Simulation summary

formula & symmetry & method & average DOS within approximately ±0.4 eV of the Fermi level [states/eV per atom] \\
\hline
Ta8Nb2Pt & C2/m, monoclinic & r2SCAN meta-GGA & 0.881 \\